Computed values

[HSE] barium lanthanum iridium germanide BaLaIr2Ge6 in Amm2: V/N = 20.4 Å^3/atom
[HSE06+D3] InSiTe3 in P-31m: lattice parameter a = 7.050 Å, unit-cell parameter c = 7.302 Å, mass density = 5.555 g cm⁻³, mean NN distance = 2.561 Å, minimum first-shell coordination distance d_min of Te = 2.501 Å, first-shell Te bond distance (max.) = 2.501 Å
[HSE12] Zr-Ag-In compound Zr6AgIn in Pm-3 (remark: without LO-TO splitting): highest-frequency Γ mode without LO–TO splitting = 257 cm-1
[MACE-MPA-0 (machine-learned potential)] strontium titanium aluminum oxide Sr2TiAlO6 in Fm-3m: K_0 = 152 GPa
[GGA-PBEsol] Ga3AlN2P2 in P3m1, +0.75% uniaxial strain along [11-20]: mean transverse normal strain = -0.214 %
[SCAN+rVV10] scandium indium nitride Sc3InN4 in Pmmm, +2.4% biaxial strain in the (010) plane, other dimensions held: calculated VBM–CBM gap = 1.08 eV
[rev-vdW-DF2] Ir-Rh-Pt-Al compound IrRhPt4Al6 in I4/mmm: V/N = 14.4 Å^3/atom
[GGA-PBEsol] BaRuAsO6 in P312 (remark: not the ground state; without LO-TO splitting): highest-frequency Γ mode without LO–TO splitting = 685 cm-1
[GGA-PBEsol] nickel zinc telluride NiZnTe in F-43m: V/N = 17.3 Å^3/atom
[SG4] Na2KPS4 in I-42m, on the lattice of Na2TlPS4: calculated smallest direct gap = 2.546 eV
[TASK] cesium lead bismuth chloride CsPbBiCl6 in P312: electron band mass = 1.40 m₀
[HSE] aluminium arsenide in P4_2/mnm, -2.4% uniaxial strain along [110]: calculated VBM–CBM gap = 1.93 eV [experiment: unstrained AlAs (F-43m): band gap = 2.16 eV (298 K)]